Computed values

formula & symmetry & case & functional & result \\
\hline
CaYS$_2$ & P4/mmm, No. 123 & (110) surface plane, 11.0 Å thick & r2SCAN & mean distance to the nearest neighbour 2.726 Å; distance between the film's outermost nuclei 8.548 Å; shortest distance between two atoms 2.599 Å \\
YbHg2 & - & (11-20) film, about 10 Å thick, with Au for the outermost Hg & PBEsol & mean distance to the nearest neighbour 2.881 Å; height between the outermost atoms 7.159 Å; distance from a replaced site to the nearest atom of the rest of the film 2.791 Å \\